[HSE06] NaAgI₆ [P1̄, no. 2]: formation energy = -0.5 eV/atom
[MACE-MPA-0 (machine-learned potential)] MnGaSi [Pnma]: formation energy = -0.1 eV/atom